formula & space group & system & method & remark & result \\
\hline
electron-attachment-induced dissociation of gaseous MoO into O⁻ and a neutral molybdenum atom & - & - & CCSD(T)//ωB97X-D3(BJ) & not checked against measurements; some of this molecule's thresholds have a large triples correction & thermochemical threshold at 0 K 3.94 eV \\
otherwise H-covered Si(110) & - & reaction GeCl2(g) → GeCl2* (addition to dangling bonds; the Ge atom bridges the two sites) at two bonded surface atoms (bare Ge and bare Ge), 1.25 nm² cell & transition-state theory on HSE06-D3(BJ)//r2SCAN+rVV10 with a CCSD(T) cluster correction & r2SCAN+rVV10 missed its lab check on barriers; a barrierless path may exist & log₁₀ of the rate of crossing the barrier from the gas, per free site, in s⁻¹, at p = 1 Torr and T = 600 °C 4.2; log₁₀ of the rate of crossing the barrier from the gas, per free site, in s⁻¹, at p = 1 Torr and T = 800 °C 3.7; log₁₀ of the rate of crossing the barrier from the gas, per free site, in s⁻¹, at p = 1 Torr and T = 1000 °C 3.4; log10 k_ads→TS (k in s⁻¹) at 400 °C 10.9; log10 k_ads→TS (k in s⁻¹) at 600 °C 11.2; log10 k_ads→TS (k in s⁻¹) at 800 °C 11.4 \\
WOF3* → WF3* + O* on the Si-terminated tetragonal WSi2(112) surface & - & - & r2SCAN+rVV10//rev-vdW-DF2 & this method puts whole depositions too far uphill; the surface itself rearranges & ΔE_rxn (species adsorbed separately) 0.53 eV \\
an isolated pair of neutral Ca and Ir atoms & - & lowest electronic state found, relative to the separate atoms & scalar-relativistic LDA & not checked against measurements; lacks spin-orbit coupling, which matters here & potential energy of interaction with the atoms 1 Å apart 134.1 eV; potential energy of interaction with the atoms 1.1 Å apart 81.03 eV; potential energy of interaction with the atoms 1.2 Å apart 48.17 eV; potential energy of interaction with the atoms 1.3 Å apart 27.42 eV; potential energy of interaction with the atoms 1.4 Å apart 14.36 eV; potential energy of interaction with the atoms 1.5 Å apart 6.292 eV \\
bixbyite In2O3 & Ia-3 & V_{O}-N_{O} complex, in the q = +1 charge state & r²SCAN & such values missed their lab check, which had only other elements & initial-state In 3d BE shift vs. pristine bulk (one atom at 1.8 Å from the defect center, lower-valued of 2 distinct environments there) 0.35 eV; In 3d BE(defective) − BE(pristine), initial state only, single atom, higher-valued of 2 kinds of site at 1.8 Å from the defect centre 0.52 eV; In 3d binding energy shift relative to defect-free bulk in the initial-state approximation (single atom 3.0 Å from the defect centre) 0.21 eV; In 3d binding energy shift relative to defect-free bulk in the initial-state approximation (single atom 3.1 Å from the defect centre) 0.14 eV; In 3d binding energy shift relative to defect-free bulk in the initial-state approximation (single atom 3.3 Å from the defect centre) 0.79 eV; In 3d binding energy shift relative to defect-free bulk in the initial-state approximation (single atom 3.4 Å from the defect centre) 0.90 eV \\
Hf(OiPr)4 adsorbed on bare W(110) & - & non-dissociative adsorption, θ = 0.67 nm⁻² & rev-vdW-DF2 & - & shortest interfacial Hf-W bond, adsorbate Hf to substrate W 2.81 angstrom \\
amorphous WO3 with 4.1 OH per nm² (a model of tungsten's native oxide) & - & tetrakis(dimethylamido)hafnium adsorbed on a full inhibitor layer of (dimethylamino)trimethylsilane (bound by SiMe3(NMe2) + H* → SiC3H9* + C2H7N; 2.7 per nm²), less one molecule per cell,, 1.46 nm² cell & optB88-vdW//r2SCAN+rVV10 & not checked against measurements; one patch of a glass that a learned potential made & ΔE_ads for the molecularly adsorbed state (negative = stable) -1.04 eV \\
aqueous cleavage of the Ge-Si bond of Ge(OSiH3)3-SiH3 (a cluster model of SiGe under its native oxide) by HF & - & reactants plus 3 explicit H2O, etchant conc. 1 M, direct non-adduct route & r2SCAN-D4/SMD//B3LYP-D4 & this method missed its lab check; ωB97M-V's barriers for Ge and SiGe are far above those from measured etch rates & Gibbs energy of activation at 25 °C taken as the largest increase from the reactants or any preceding minimum 168.1 kJ/mol; log10 of the Eyring rate constant per bond (s⁻¹) at 25 °C and 1 M etchant -16.7 \\
H absorbed interstitially just under the (100) surface of Cu & - & H areal density 1.7 nm⁻², energetically preferred site in the top 2.15 Å of the solid & rev-vdW-DF2 & - & ν_min(H) (lowest of 3 modes, fixed host) 663 cm^-1; intermediate frequency among the three frozen-host vibrational modes of the hydrogen atom 669 cm^-1; largest of the three hydrogen vibration frequencies in the rigid-lattice approximation 782 cm^-1 \\
a-InGaZnO (In:Ga:Zn = 2:1:2) & - & Ga atom (bonded to 4 O at 1.79 to 1.88 Å), quenched, defect-free, sample ID 3 & HSE06 on r2SCAN geometries & such values missed their lab check; a learned potential made the glass & ⁷¹Ga quadrupolar coupling constant C_Q -18.3 MHz \\
zinc blende GaP & - & H_{i}, in the q = +1 charge state & r2SCAN + T-matrix & not checked against measurements; the defect's scattering is probably a little low; a weak resonance can come from the cell's size; rough, as an atom is too loosely held to be harmonic & phonon-scattering resonance frequency f_res 1.9 THz \\
gaseous Ni(CH3N(CH3)CHCH(CH3)O)(dmap) & - & dmap: 1-dimethylamino-2-propoxide & ωB97M-V//ωB97X-V & spin-contaminated & 2S+1 (ground state) 2 \\
charge-compensated Y-doped tetragonal ZrO2 (P42/nmc) with Y on 6.25% of cation sites and vacancies on 1.56% of O sites & - & in-plane lattice fixed to the polar phase's (111) plane at +3% biaxial strain, most stable orientation of this phase, one Zr30Y2O63 special quasirandom structure & LDA & the same calculation in r2SCAN+rVV10 missed its lab check; the tetragonal cell is distorted, and is tetragonal only on average & orientationally averaged static dielectric constant, clamped cell 42.2; clamped out-of-plane static dielectric constant, with the fourfold axis tilted about 55° from the normal 24.9; lowest principal clamped static permittivity ε^S 21.8; intermediate principal value of the clamped static dielectric tensor 36.9; highest principal component of the static clamped-strain permittivity 67.9 \\
reaction CHC* → CH* + C* on Si-terminated TiSi(210) (axes b < c < a) & - & - & rev-vdW-DF2 & the surface itself rearranges & length of the breaking C-C bond at the TS 2.27 angstrom; magnitude of the TS imaginary frequency with the slab atoms held fixed 223 cm^-1; net QTAIM charge on the adsorbate in the transition state -3.16 e; zero-point energy correction to the forward activation energy -0.11 eV \\
Nb & Im-3m & free-standing [110] NW (diameter 0.83 nm), 14-atom repeat unit, axial transport at 300 K & PBEsol on rescaled r2SCAN geometries & not checked against measurements; functionals differ widely on its moments & ballistic conductance Gb 6.16 G₀; conductance per unit cross-section in the ballistic limit 0.894 ×10¹⁵ S/m²; ballistic conductance per unit area relative to bulk 0.467; conductivity ratio σ/σ_bulk assuming equal, constant relaxation times 0.281; G↑/(G↑ + G↓) in the ballistic limit (↑ = majority spin) 49 % \\
Mo(CO)* on Mo(321) & - & - & optB88-vdW//rev-vdW-DF2 & the same calculation in rev-vdW-DF2 missed its lab check & E_f (vs. Mo(s), CH4(g), H2O(g), H2(g)) 0.85 eV \\
α-TeO2 & - & Mo_{Te}, dopant-favourable growth limit, (Δμ_Mo, Δμ_Te) = (-3.62, 0) eV with respect to the elements & r2SCAN with HSE06 band edges & not checked against measurements & formation energy at the VBM for charge state +2 -2.35 eV; formation energy at the VBM for charge state +1 -0.06 eV; formation energy at the VBM for charge state 0 1.95 eV; formation energy at the VBM for charge state -1 4.73 eV; formation energy at the VBM for charge state -2 8.14 eV; E_form (EF at midgap) 1.81 eV \\
3C-SiC & - & Se_{C}, defect charge +2, concentration 1e20 cm⁻³, carrier-phonon scattering not included & HSE06 (partly with r2SCAN force constants) + T-matrix and Boltzmann transport & the same calculation in r2SCAN missed its lab check on dopants that give free carriers; the defect's scattering is probably a little low; may not be converged in the phonon mesh & LTC at 300 K with a 20 nm boundary MFP 29.7 W m-1 K-1; LTC at 300 K with a 100 nm boundary MFP 63.0 W m-1 K-1; LTC at 300 K with a 1000 nm boundary MFP 103 W m-1 K-1 \\
TaC & Fm-3m & random substitution of carbon by hydrogen, 5.8 defects per 100 lattice sites, i.e. 12% of the C sublattice, static lattice, directionally averaged & PBEsol + Kubo-Greenwood & not checked against measurements & ρ_res 67.8 uOhm cm; residual resistivity per unit defect concentration 12 μΩ cm per % of sites \\
polar Pca2₁ phase of ZrO2 with 6.25 cat.% Gd and 6.25 cat.% Nb & - & zero stress, single Zr28Gd2Nb2O64 SQS, homogeneous polarization switching via the tetragonal phase & r²SCAN & not checked against measurements & polarisation switching barrier 27.1 meV per formula unit; energy of the switched state relative to the initial state, with the dopant sites unchanged -3.8 meV per formula unit; ½ΔP on switching, c-axis component 50.5 μC/cm2 \\
a-InGaZnO (In:Ga:Zn = 1:4:1) & - & Ga atom (bonded to 4 O; 3.52 Å from the defect) at an O vacancy (charge +2; the missing O was bonded to 3 Ga; nearest metals Ga at 2.0 Å, Ga at 2.1 Å, Ga at 2.2 Å, Ga at 2.9 Å and Ga at 3.5 Å) & HSE06 on r2SCAN geometries & such values missed their lab check; a learned potential made the glass; includes a lasting rearrangement of the glass & ⁷¹Ga quadrupolar coupling constant C_Q 15.8 MHz \\
Cl/MoSi2(110) (atomic adlayer, tetragonal substrate, Mo/Si termination) & - & 1.25 nm² surface supercell & harmonic free energies on RPBE//rev-vdW-DF2 & not checked against measurements; rough, and ignores reactions & θeq at 200 °C and 10 Pa Cl2 8.8 per nm²; θeq at 300 °C and 10 Pa Cl2 5.6 per nm²; θeq at 400 °C and 10 Pa Cl2 5.6 per nm² \\
*Al(CH3)ClI → *Al(CH3)Cl + *I on the Al/Sc-terminated Al3Sc(111) facet & - & - & harmonic transition-state theory on RPBE//rev-vdW-DF2 & - & log10 of the forward rate constant in s⁻¹ at 200 °C 11.9; log10 of the forward rate constant in s⁻¹ at 300 °C 12.0; log10 of the forward rate constant in s⁻¹ at 400 °C 12.2; log10 kb (s⁻¹ per site, unit coverages) at 300 °C 10.1; log10 of the reactive sticking coefficient at 300 °C 0.0 \\
InGaZnO4 & P2/m & W on In's site next to Zn on Ga's site, with its cations ordered, in its lowest form at each charge & r²SCAN & the supercell may bias an open shell's anisotropy; not checked against measurements & dE_f/dε for biaxial strain in the (001) plane, tension positive, q = 0 8 meV/%; dE_f/dε (uniaxial stress ∥ [100], tensile ε > 0, q = 0) -8 meV/% \\
hydroxylated (001) surface of anatase TiO2, bearing 4.7 terminal OH groups per square nanometre & - & reaction O-H* + Ti(NMe2)4 → O-Ti(NMe2)3* + HNMe2 (first ligand exchange), surface cell area 1.28 nm² & r2SCAN+rVV10 & - & product-state bond length of the newly formed Ti–O bond 2.01 angstrom \\
wurtzite Al0.83Sc0.17N with In on 2.08% of the cation sites & - & stress-free, one quasi-random Al39Sc8InN48 cell, single domain & r2SCAN+rVV10 & - & e33 (clamped-ion) -0.51 C/m2; internal-strain contribution to the piezoelectric constant e33 2.40 C/m2; clamped-ion C33 413 GPa \\
Ge(OH)3–H species in the aqueous phase & - & reactant, before attack at the bond written as a dash & B3LYP-D4/C-PCM & - & germanium–hydrogen separation along the bond to the leaving group 1.523 angstrom \\
porous organosilicate glass (SiCOH) with two methyl groups to three Si (modelled as Si27C18O45H54) & - & reaction Si-CH3 + H2 → Si-H + CH4 of one molecule with one Si-CH3 bond, at one 1.83 Å bond picked for a low product, with the attacked Si bonded to 3 O and 1 C, and the leaving C to 3 H and 1 Si at angles of 110°, 110° and 111° to the bond & r2SCAN+rVV10 & the glass is a bond-switching model & calculated zone-centre energy gap of the cell prior to the molecule's arrival 6.22 eV; calculated Eg (supercell, Γ, pre-reaction complex) 6.21 eV; calculated electronic gap of the cell at k = 0 in the transition state (TS) 4.77 eV; calculated Eg (supercell, Γ, product state) 6.25 eV \\
cyclo[CCHCHCHCH](ads) → CHCHCHCHC(ads) on Ni(111) & - & - & RPBE//rev-vdW-DF2 & not checked against measurements & ΔE_rxn (species adsorbed separately) -0.17 eV \\
gaseous MnCl(CO) & - & name: carbonylchloromanganese & CCSD(T)//ωB97X-D3(BJ) & not checked against measurements; spin-contaminated; the ion may have a lower form & adiabatic EA 1.24 eV; anion VDE 1.48 eV \\
O_Te in free-standing monolayer 2H-MoTe2 & - & - & dielectric-dependent range-separated hybrid r2SCAN & the defect holds the carrier little better than the perfect sheet does; such values missed their lab check & transition level ε(0/-1) measured from the VBM 1.73 eV; transition level ε(0/-1) measured down from the CBM 0.17 eV; ε(0/-1) vs. vacuum -3.67 eV \\
bare TiN(100) & - & reaction Mo(NtBu)2(NMe2)2 → Mo(NtBu)2(NMe2)* + NMe2* (Mo(NtBu)2(NMe2)2 = bis(tert-butylimido)bis(dimethylamido)molybdenum) at a full inhibitor layer of butanethiol (bound by BuSH → C4H9S* + ½ H2; 5.6 per nm²), less one molecule per cell,, 1.78 nm² cell & r2SCAN+rVV10 & not checked against measurements; a surface atom is drawn up, over an unknown barrier; from a constrained structure, not a true saddle; its electronic state is in doubt; the reference layer relaxed to a lower form & ΔE‡ relative to the separated reactants 4.70 eV; activation barrier relative to the adsorbed state 5.42 eV; transition-state destabilization by the inhibitor (positive if raised), inhibited minus uninhibited surface at their respective best sites 7.72 eV \\